We ran scalar-relativistic r2SCAN on an isolated pair of neutral S and Cl atoms (lowest electronic state found, the interaction energy over the bare nuclei's repulsion) (remark: not checked against measurements) and found that its Coulomb screening function at an internuclear distance of 1.6 Å is -9.51e-05 and its Coulomb screening function at an internuclear distance of 1.8 Å is -0.00123. We ran scalar-relativistic r2SCAN on a pair of neutral Zn and Sn atoms in vacuum (interaction energy as a fraction of the bare internuclear repulsion, lowest state identified) (remark: not checked against measurements) and found that its Coulomb screening function at an internuclear distance of 1.3 Å is 0.00254, its Coulomb screening function at an internuclear distance of 1.4 Å is 0.00175, its Coulomb screening function at an internuclear distance of 1.5 Å is 0.00121, its Coulomb screening function at an internuclear distance of 1.6 Å is 0.000822, its Coulomb screening function at an internuclear distance of 1.8 Å is 0.000344 and its Coulomb screening function at an internuclear distance of 2 Å is 9.65e-05.